Calculated properties

MnZnSe2 (space group P-4m2); DFT-PBEsol; formation energy -0.46 eV/atom
Fe3Y (space group Pm-3m); DFT (r2SCAN); formation energy 0.42 eV/atom
Gd6SiSb2 (space group P-62m); DFT-PBE; formation energy -0.80 eV/atom
AgCa2YSe4 (space group Cmmm); DFT (r2SCAN); formation energy -1.86 eV/atom
MnNi2Se3 (space group P-6m2); r2SCAN+rVV10; formation energy -0.55 eV/atom
Pd2Ca2Ge (space group Fdd2); DFT (r2SCAN); formation energy -0.82 eV/atom
Ca6TeI10 (space group P-1); r2SCAN+rVV10; formation energy -1.81 eV/atom
AlTi6Ge (space group P-6m2); DFT (r2SCAN); formation energy -0.36 eV/atom
Ta5ZrB6C4 (space group R-3m); DFT (r2SCAN); formation energy -0.44 eV/atom
HfTa2V6 (space group P-3m1); DFT-PBE; formation energy -0.05 eV/atom
OsAlO4 (space group Cmmm); DFT (r2SCAN); formation energy -1.99 eV/atom
BiLaBa2O6 (space group P2_1/c); DFT (r2SCAN); formation energy -2.60 eV/atom
TaInI6 (space group R-3); DFT (r2SCAN); formation energy -0.52 eV/atom
Fe3Cu5O6Cl2 (space group I-43m); DFT (r2SCAN); formation energy -0.98 eV/atom
MgMn2As2 (space group P-3m1); r2SCAN+rVV10; formation energy -0.54 eV/atom
ditungsten trinitride (space group I4/mmm); DFT-PBE; formation energy -0.24 eV/atom